Computed values

MgIn2S4 [P-42m]
functional: r2SCAN
ΔE_f: -1.02 eV per atom

orthorhombic bismuth phosphate [#63]
functional: OFR2
ΔE_f: -1.93 eV per atom
observed: BiPO4 (monoclinic, P21/c): formation enthalpy = -1173 kJ/mol

rhombohedral germylrubidium [#160]
functional: r2SCAN
ΔE_f: -0.16 eV per atom

tetragonal Ge₄S₃Se [#139]
functional: r²SCAN+SOC
ΔE_f: -0.14 eV per atom

hexagonal zirconium titanium germanide ZrTiGe [#189]
functional: vdW-DF2
ΔE_f: -0.56 eV per atom

rhombohedral Be₂Zn₅S₅Te₂ [#160]
functional: PBEsol
ΔE_f: -0.65 eV per atom

rhombohedral Ga₃AlBP₅ [#160]
functional: PET-MAD-S 1.6+D3(BJ) (machine-learned potential)
ΔE_f: -0.40 eV per atom

Li2Mg2AsP [P-4m2], 1 + 1 superlattice
functional: LDA
ΔE_f: -0.79 eV per atom